Calculated properties

At the transition-state theory on ωB97M-V//PBE0-D3(BJ) level, the gas-phase reaction SiH3(OiPr) → SiH3(OH) + propene (remark: not checked against measurements) shows a common logarithm of the unimolecular rate coefficient in the high-pressure limit (s⁻¹), 200 °C of -14.1, a common logarithm of the unimolecular rate coefficient in the high-pressure limit (s⁻¹), 300 °C of -9.3 and a common logarithm of the unimolecular rate coefficient in the high-pressure limit (s⁻¹), 400 °C of -5.8.
At the transition-state theory on ωB97M-V//PBE0-D3(BJ) level, the gas-phase reaction GaCl2(OiPr) → GaCl2(OH) + propene (remark: not checked against measurements) shows a common logarithm of the unimolecular rate coefficient in the high-pressure limit (s⁻¹), 200 °C of -13.2, a common logarithm of the unimolecular rate coefficient in the high-pressure limit (s⁻¹), 300 °C of -8.4 and a common logarithm of the unimolecular rate coefficient in the high-pressure limit (s⁻¹), 400 °C of -5.1.